We ran DFT (r2SCAN) on La6MgIn (Fm-3m) and found that its density ρ is 6.07 g/cm^3, its formation energy with respect to competing phases is 22 meV per atom, its E_coh per atom is 3.67 eV per atom and its DOS(EF) is 1.23 per eV per atom.